Computed values

VRh intermetallic [Cmmm], [001] axis strained uniaxially by +1.6%
functional: DFT (LDA)
calculated E_gap: 0.0 eV

Sc3CoPd2 intermetallic [P4/mmm]
functional: DFT-HSE06
formation enthalpy: -0.9 eV atom⁻¹

MgTiIrZn intermetallic [F-43m]
functional: DFT-HSE06
C44: 77.74 GPa
Poisson's ratio (Hill): 0.344
isotropic aggregate V_P: 4.887 km/s
transverse wave speed c_T in a polycrystalline solid: 2.384 km/s
Debye temperature derived from elastic moduli: 322.7 K

Zr6Ta3IrRh2 intermetallic [Cmmm]
functional: DFT-PBEsol
compression modulus: 164 GPa

CsBeP [P63/mmc]
functional: DFT-PBEsol
remark: doubtful: two programs disagree under PBEsol
κ_L along the c axis at 300 K: 4.912 W/m·K

F [Cmce], under 2 GPa pressure
functional: rVV10
lowest zone-center optical phonon frequency (negative if imaginary): 53.34 cm-1

Ga5P4As [I-4m2]
functional: GFN1-xTB (tight binding)
remark: without LO-TO splitting
maximum zone-center phonon frequency (no LO-TO splitting): 341 cm-1

MgHg2ZnTe4 [P3m1], on the lattice of CdHg2ZnTe4
functional: DFT-PBEsol
remark: doubtful: the gap is so narrow that the bands may be crossed or inverted
calculated smallest direct gap: 0.066 eV